| Formula | Space group | observed | Functional | Result |
|---|---|---|---|---|
| GeSe3 | #31 | - | r2SCAN+rVV10 | formation energy per atom -0.18 eV per atom |
| BiCrO3 | #161 | BiCrO3 (C2/c): band gap = 2.7 eV (approximate value) | hybrid DFT (HSE06) | calculated bandgap 3.43 eV |